Computed values

AlCuIrRu (P4mm), (110) surface, d<sub>slab</sub> = 6.1 Å by LDA => electronic density of states near the Fermi level (within about 0.2 eV) 1.040 states/eV per atom